Q: What does HSE06, intrinsic part, bands filled at 300 K give for In4PbBi3 intermetallic [#99]?
A: The HSE06 spin Hall conductivity with spin polarization parallel to the spin current is 77 ħ/e S/cm.

Q: What does HSE06, intrinsic part, bands filled at 300 K give for hafnium tantalum carbide (HfTa11C6) [#157] (remark: two meshes differ by 20)?
A: The HSE06 spin Hall conductivity with spin polarization parallel to the spin current is 39 ħ/e S/cm.